First-principles data

crystal	space group	theory	result
ThZrGe2O8	I-4m2	r²SCAN	Th 6d orbital occupancy per atom 1.3; occupied Th 6d band center relative to the valence band maximum -3.01 eV; Th 5f orbital occupancy per atom 0.6; occupied Th 5f band center relative to the valence band maximum -1.93 eV; Zr 4d orbital occupancy per atom 1.7; occupied Zr 4d band center relative to the valence band maximum -3.12 eV
Ca2 In1 Ni4 Si3	P-4m2, #115	r²SCAN	Ni 3d orbital occupancy per atom 8.9; DOS-weighted average of E − EF over occupied Ni 3d states -2.10 eV; In 5s orbital occupancy per atom 1.3; DOS-weighted average of E − EF over occupied In 5s states -6.20 eV; In 5p orbital occupancy per atom 2.4; DOS-weighted average of E − EF over occupied In 5p states -3.57 eV